We ran r2SCANh on Ba₈ZrTi₇O₂₄ in I4mm, no. 107 and found that its electronic permittivity is 5.02, its lowest optical vibration at Γ is -182 cm⁻¹ and its highest vibration at Γ, with the longitudinal shift is 817 cm⁻¹.